amorphous InGaZnO4, O atom (bonded to 1 In, 1 Ga and 2 Zn; 2.54 Å from the defect) at interstitial H (charge -1; as H on metal; nearest metals Ga at 1.8 Å, In at 1.9 Å, Ga at 2.7 Å, Zn at 3.0 Å and In at 3.1 Å) / LAK on r2SCAN geometries (remark: such values missed their lab check; a learned potential made the glass; usually not the lowest form at this charge) / quadrupole coupling C_Q of ¹⁷O -2.28 MHz